[r2SCAN+rVV10] short-circuited thin-film capacitor of (001)-oriented P4mm KNbO₃ contacted by the LaO planes of two LaNiO₃(001) electrodes, 17 cation planes thick, ending in NbO2, cubic perovskite LaNiO3 strained to fit the film, started as one domain, polarity named as it started (remark: not checked against measurements; the film split into two opposed domains, so its polarization and field are only means; sensitive to the k-mesh; carriers spilled into the film in r2SCAN+rVV10, so barriers and fields reflect a pinned band edge, not the interface; rough, as the potential in the film isn't linear): out-of-plane electric field in the film (negative if it opposes the polarization) = -0.1 MV/cm
[DD-RSH-CAM] ordered Ga₀.₇₅Al₀.₂₅P (No. 215), La_Ga, alloy with an ordered atomic arrangement: distance from the La atom to its nearest neighbour, P (charge +1) = 2.72 Å, displacement of the La atom from the lattice site (charge +1) = 0.59 Å, distance from the La atom to its nearest neighbour, P (charge 0) = 2.74 Å, displacement of the La atom from the lattice site (charge 0) = 0.14 Å
[r2SCAN on r2SCAN+rVV10 geometries] amorphous As2Se3, reaction Se-Se + H2 → Se-H + H-Se of one molecule with one Se-Se bond, at one 2.37 Å bond picked as typical, with the attacked Se bonded to 1 Se and 1 As, and the leaving Se to 1 Se and 1 As at an angle of 101° to the bond (remark: the same calculation in r2SCAN+rVV10 missed its lab check on reaction energies; a learned potential made the glass): reaction energy (from the free gas and the empty glass, negative if favourable) = 0.20 eV
[r2SCAN with a full core hole] amorphous In-Ga-Zn oxide (In:Ga:Zn = 5:1:3), O atom (neighbours Zn at 1.97 Å (which has 4 O), In at 2.18 Å (5 O), In at 2.20 Å (6 O), In at 2.25 Å (6 O)), defect-free, quenched sample 5, 1 eV broadening, energy scale calibrated to ZnO's measured peak (remark: not checked against measurements; a learned potential made the glass): peak cross-section of the O K-edge absorption (1st of 3 peaks) = 0.89 Mb, peak cross-section of the O K-edge absorption (2nd of 3 peaks) = 0.88 Mb, peak cross-section of the O K-edge absorption (3rd of 3 peaks) = 0.89 Mb
[RPBE on r2SCAN geometries] Mo₂C (dimolybdenum carbide) (No. 60), Ir dissolved, element-rich limits at μ_i = μ_i(pure element) or where a vacancy formation energy reaches zero, other compounds neglected (remark: the same calculation in r2SCAN missed its lab check): equilibrium activation energy of diffusion by Mo vacancies, from its most stable site (Mo-rich) = 4.66 eV, equilibrium activation energy of diffusion by Mo vacancies, from its most stable site (C-rich) = 4.39 eV
[hybrid DFT (HSE06)] interstitial hydrogen near the interface between GeO₂ and Ge(001), on the a-GeO₂ side, 0.3 Å from interface 1, bonds: 1 O at charge +1, 1 Ge at charge -1 (remark: one site in one model; one charge is only metastable; includes a wider rearrangement of the stack; the H stays a proton, with its electrons on the stack's own atoms; not converged with the cell's size; this method missed its lab check; includes rebonding): vertical level above valence band of Ge (charge 0 to +1) = -0.04 eV, relaxation energy after the vertical transition (charge 0 to +1) = 1.24 eV, mass-weighted displacement ΔQ between the charge states (+1/0) = 28.5 amu^½ Å
[hybrid DFT (HSE06)] monoclinic hafnium oxide, W_Hf–Zr_Hf complex, charge 0, spin 1, about C1 symmetry, nucleus: Hf with 7 O at 2.04 to 2.25 Å, 3.42 Å from the atom with the most spin: net spin on the atom (in its Voronoi cell) = 0.006 electrons, net d spin on the atom (in its PAW sphere) = 0.005 electrons
[HSE06-D3(BJ)//r2SCAN+rVV10] clean Ge(001)-2×1, reaction Sb(CH3)3(g) → Sb(CH3)2* + CH3* (dissociative adsorption; the two halves go to facing atoms of two dimer rows) at whichever two nearby dimer atoms give the lowest path (bare Ge and bare Ge), 2.56 nm² cell (remark: r2SCAN+rVV10 missed its lab check on barriers): activation barrier (from the adsorbed state) = 1.20 eV, transition-state energy (relative to the separated reactants) = -0.55 eV, reverse barrier = 1.37 eV
[optB86b-vdW on r2SCAN geometries] MoP (P-6m2), Os migration by the vacancy mechanism, on P's site, paired with a vacancy of P (remark: not checked against measurements; an upper bound; activation energies built on it missed their lab check): migration barrier (within the (001) plane) = 2.29 eV, upper bound on the migration barrier (in all three dimensions) = 3.51 eV, top of the highest hop in which the guest moves (above the lowest guest-vacancy pair) = 1.87 eV
[harmonic transition-state theory on rev-vdW-DF2] scission of SiClN(CH₃)₂* into SiN(CH₃)₂* and Cl* on Si-terminated MnP-type RhSi(011) (cell axes ordered b < a < c) (remark: this method missed its lab check on barriers): log10 of the forward rate constant in s⁻¹ (200 °C) = 6.5, log10 of the forward rate constant in s⁻¹ (300 °C) = 7.6, log10 of the forward rate constant in s⁻¹ (400 °C) = 8.4, log10 of the backward rate constant in s⁻¹ (300 °C, per site at unit coverages) = 9.9
[PBEsol (partly with r2SCAN force constants) + T-matrix and Boltzmann transport] ZnInGaO₄ (indium gallium zinc oxide) (No. 160), Si_Zn, ordered model, q = +2, n_def = 1×10²⁰ cm⁻³, without phonon-carrier scattering (remark: the same calculation in r2SCAN missed its lab check on dopants that give free carriers; the defect's scattering is probably a little low; the real, disordered material conducts heat much less well): mean phonon-defect scattering rate (0.5 THz) = 0.077 ns⁻¹, mean phonon-defect scattering rate (1 THz) = 1.9 ns⁻¹
[DD-PBE0 on HSE06 geometries] rutile SnO2 (P42/mnm), Al on Sn's site next to Ga on Sn's site, charge -1, spin 1/2, about Cs symmetry, nucleus: Sn with 6 O at 2.05 to 2.09 Å, 4.79 Å from the atom with the most spin, mean of 2 alike: net spin on the atom (in its Voronoi cell) = 0.000 electrons
[RPBE//rev-vdW-DF2] the reaction Cu(hfac)(cod)* → Cu(hfac)* + cod* on Al-terminated θ-CuAl2(001) precovered with 3.8 CH3 per nm², 1.83 nm² cell, cod: 1,5-cyclooctadiene, hfac: hexafluoroacetylacetonate (remark: the saddle has no imaginary mode on a rigid slab; the surface itself rearranges; the search may have missed a lower arrangement of the layer; the clean surface's value is doubtful; further bonds break past the saddle): energy of the transition state less that on the clean surface, both relative to the gas = 0.76 eV
[rev-vdW-DF2] the reaction Ru(cod)(CO)3* → Ru(cyclo[CCH2CH2CHCHCH2CH2CH])(CO)3* + H* on Ru(0001) precovered with 10.1 H per nm², 1.59 nm² cell, cod: 1,5-cyclooctadiene (remark: this method missed its lab check on clean surfaces' barriers; the barrier may be far too high, as the path may not begin at the reactant's lowest pose; the search may have missed a lower arrangement of the layer; only an estimate, as no saddle converged): energy of the transition state relative to the gas-phase reactant = -2.99 eV, energy of the transition state less that on the clean surface, both relative to the gas = 0.76 eV
[DFT (r2SCAN)] amorphous In-Zn oxide (In:Zn = 1:1), O atom (bonded to 1 In and 3 Zn; 3.05 Å from the defect) at an O vacancy holding one H (charge +1; as H on metal; the missing O was bonded to 1 In and 2 Zn; nearest metals Zn at 1.8 Å, In at 2.1 Å, Zn at 2.4 Å, Zn at 3.4 Å and Zn at 3.5 Å) (remark: not checked against measurements; a learned potential made the glass; the structure isn't a minimum in HSE06; without the cell's charged background, about 0.2 eV higher per unit of positive charge; with the core hole its sign may differ): initial-state O 1s binding-energy shift (relative to its element's mean in the defect-free film) = 0.16 eV, initial-state O 1s binding-energy shift (relative to the same atom without the defect) = 0.17 eV
[binary-encounter-Bethe (BEB) theory on G0W0 levels//ωB97X-D3(BJ)] gaseous Nb(O)HEt2, name: diethylhydridooxoniobium (remark: not checked against measurements): total electron-impact ionization cross section at 70 eV = 19.6 Å², total electron-impact ionization cross section at 100 eV = 19.0 Å², total electron-impact ionization cross section at 200 eV = 15.1 Å², total electron-impact ionization cross section at 500 eV = 8.84 Å², total electron-impact ionization cross section at 1000 eV = 5.36 Å²
[r2SCAN+rVV10] (100)-oriented ZrN with a clean surface, etch step CF4(g) → CF3 (on 2 Zr) + F (on 1 Zr) (CF4 breaking its C-F bond), surface area of 1.36 nm² per cell (remark: not checked against measurements; its electronic state is in doubt): activation barrier (from the adsorbed state) = 0.67 eV, transition-state energy (relative to the separated reactants) = 0.33 eV, reverse barrier = 4.11 eV, overall barrier (largest rise from any state to a later one) = 0.67 eV
[DFT (PBEsol)] SiO₂(101) (α-cristobalite, 4.9 single silanols/nm²), band of the Si-O stretch of OH bonded to Si (mixed with the motion of the slab's own bonds; 2 modes per cell) at the reacting site after the step O-HfCl3* + tBuOH → O-HfCl2(OtBu)* + HCl (earlier: HfCl4 binds at O-H and loses Cl as HCl), in-plane cell area of 1.6 nm² (remark: not checked against measurements; the product may have lower forms): infrared intensity (per cell, field normal to the surface) = 42 km/mol
[HSE06 on r2SCAN geometries] amorphous In-Zn oxide (In:Zn = 5:1), O atom (bonded to 2 In and 1 Zn; 3.57 Å from the defect) at interstitial H (charge +1; as a hydroxyl; nearest metals In at 2.6 Å, In at 2.7 Å, In at 2.8 Å, In at 2.9 Å and In at 3.1 Å) (remark: such values missed their lab check; a learned potential made the glass): quadrupole coupling C_Q of ¹⁷O = -2.52 MHz
[DFT (r2SCAN)] cuprite (cuprous oxide), Sᵢ, minimum-energy geometry along the jump path (remark: a rival form or path lies close; the supercell may bias an open shell's anisotropy; depends on the cell's size; not checked against measurements): lowest principal value of the elastic dipole (positive if it expands the crystal) (charge 0) = 13.4 eV, middle principal value of the elastic dipole (positive if it expands the crystal) (charge 0) = 15.0 eV, highest principal value of the elastic dipole (positive if it expands the crystal) (charge 0) = 16.2 eV
[HSE06 ΔSCF] model of the nitrided SiO₂–4H-SiC(112̄0) interface, C atom (bonded to 4 Si at 1.86 to 1.89 Å; 2.2 Å from the defect's centre; 6.8 Å into the 4H-SiC from the interface) at interstitial H (charge -1; 6.8 Å into the 4H-SiC from the interface) in a stack (remark: atoms' shifts narrowly missed their lab check; one small model of the interface): core-level C 1s binding-energy shift (relative to the mean line inside the 4H-SiC without the defect) = -0.72 eV
[r2SCAN+rVV10] initially bare 4H-SiC(112̄0) after adsorption of 3.7 HCl per nm², surface area of 1.07 nm² per cell: number of broken back bonds in the cell = 0
[r2SCAN+rVV10] one Ti atom adsorbed on the Cu(100) slab with an applied equibiaxial tensile strain of 1.5% (remark: not checked against measurements): hopping diffusion barrier in the easiest direction = 0.396 eV, barrier for exchange with a surface atom = 0.697 eV
[DFT (r2SCAN)] amorphous indium gallium zinc oxide with an atomic ratio of In:Ga:Zn = 2:1:2, O atom (bonded to 2 In, 1 Ga and 1 Zn; 2.71 Å from the defect) at an O vacancy holding one H (charge -1; as H on metal; the missing O was bonded to 1 Ga and 3 Zn; nearest metals Zn at 1.7 Å, Ga at 2.1 Å, Zn at 2.5 Å, Zn at 2.8 Å and In at 2.8 Å) (remark: such values missed their lab check; a learned potential made the glass; it may ionize in a larger cell; metals trap two of the electrons, and in HSE06 such forms are almost never as stable as charge +1): quadrupole coupling C_Q of ¹⁷O = -2.47 MHz, field-gradient asymmetry η = 0.46